{"compound": "ZnMg11Ca", "space_group": "C2/m", "method": "r²SCAN", "magnitude of CQ(Zn) [MHz]": 4.28, "highest pure quadrupole resonance frequency of zinc [MHz]": 1.28}
{"compound": "Ga4MnBeSe8", "space_group": "P-4", "method": "r²SCAN", "magnitude of CQ(Mn) [MHz]": 1.41, "highest pure quadrupole resonance frequency of manganese [MHz]": 0.422}
{"compound": "MnPtTiO6", "space_group": "P-31c", "method": "r2SCAN+U", "magnitude of CQ(Ti) [MHz]": 6.26, "highest pure quadrupole resonance frequency of titanium [MHz]": 1.34, "principal EFG component Vzz at the O site [×10²¹ V/m²]": 12.6, "quadrupole asymmetry parameter for oxygen": 0.89, "magnitude of CQ(O) [MHz]": 7.77, "highest pure quadrupole resonance frequency of oxygen [MHz]": 2.09}
{"compound": "ZrLaSb2", "space_group": "R-3m", "method": "r2SCAN+rVV10", "magnitude of CQ(Zr) [MHz]": 9.62, "highest pure quadrupole resonance frequency of zirconium [MHz]": 2.89, "principal EFG component Vzz at the Sb site [×10²¹ V/m²]": -1.09, "quadrupole asymmetry parameter for antimony": 0.00, "magnitude of CQ(Sb) [MHz]": 14.3, "highest pure quadrupole resonance frequency of antimony [MHz]": 4.28}
{"compound": "Tl2KBrF2", "space_group": "P21/m", "method": "r2SCAN+rVV10", "magnitude of CQ(Br) [MHz]": 49.6, "highest pure quadrupole resonance frequency of bromine [MHz]": 25.2, "principal EFG component Vzz at the F site [×10²¹ V/m²]": 4.37, "quadrupole asymmetry parameter for fluorine": 0.49}
{"compound": "In2ZnY6", "space_group": "P-62m", "method": "r²SCAN", "magnitude of CQ(In) [MHz]": 329, "highest pure quadrupole resonance frequency of indium [MHz]": 54.8}
{"compound": "Sc4ZrCo", "space_group": "C2/m", "method": "r²SCAN", "magnitude of CQ(Co) [MHz]": 30.9, "highest pure quadrupole resonance frequency of cobalt [MHz]": 6.57}
{"compound": "LaMg4Ir2", "space_group": "P42/mnm", "method": "r²SCAN", "magnitude of CQ(Mg) [MHz]": 10.4, "highest pure quadrupole resonance frequency of magnesium [MHz]": 2.88}